{"compound": "Zn4SeS3", "space_group": "P-43m", "system": "Nb on Zn's site, an ordered alloy", "method": "DD-RSH-CAM", "remark": "a charge may not be stable", "minimum stable charge state [e]": -1}
{"compound": "B-Nb2O5", "space_group": "C2/c", "system": "Mo on Nb's site", "method": "DD-RSH-CAM", "remark": "a charge may not be stable", "minimum stable charge state [e]": -3}
{"compound": "GaAlSb2", "space_group": "P-4m2", "system": "P on Ga's site, an ordered alloy", "method": "HSE06", "minimum stable charge state [e]": 0.00}
{"compound": "orthorhombic Mg1 O2 Zn1", "space_group": "Pmc2₁", "system": "point defect Co_Zn, ordered alloy", "method": "DD-RSH-CAM", "remark": "a further charge may be stable; this method missed its lab check", "minimum stable charge state [e]": 0.00}
{"compound": "rhombohedral YOF", "system": "point defect Bi_Y", "method": "DD-RSH-CAM", "remark": "a further charge may be stable", "minimum stable charge state [e]": 0.00}
{"compound": "alpha-quartz GeO₂", "space_group": "P3₁21", "system": "point defect Pt_Ge", "method": "r2SCAN with HSE06 band edges", "remark": "a charge may not be stable", "minimum stable charge state [e]": -3}
{"compound": "tetragonal Al1 In1 P2", "space_group": "P4̄m2", "system": "point defect Ptᵢ", "method": "r2SCAN with HSE06 band edges", "remark": "a lower state may be missing", "minimum stable charge state [e]": 0.00}
{"compound": "rutile MgF2", "space_group": "P42/mnm", "system": "Au on Mg's site", "method": "HSE06", "remark": "a further charge may be stable", "minimum stable charge state [e]": -3}
{"compound": "wurtzite CdS", "space_group": "P6₃mc", "system": "point defect Au_Cd", "method": "HSE06", "remark": "a lower state may be missing; a further charge may be stable", "minimum stable charge state [e]": -1}
{"compound": "ZrO2", "space_group": "P42/nmc", "system": "interstitial C", "method": "HSE06", "remark": "a lower state may be missing; a further charge may be stable; this method missed its lab check", "minimum stable charge state [e]": -2}
{"compound": "triclinic Ge4 S3 Se1", "space_group": "P1̄", "system": "point defect Mgᵢ, ordered alloy", "method": "r2SCAN+rVV10 with HSE06 band edges", "remark": "a further charge may be stable; a lower state may be missing; the guest may have taken a host atom's site", "minimum stable charge state [e]": 0.00}
{"compound": "monoclinic Al7 Ga1 N8", "space_group": "Cm", "system": "point defect Ir_Ga, ordered alloy", "method": "r2SCAN with HSE06 band edges", "remark": "a charge may not be stable", "minimum stable charge state [e]": -3}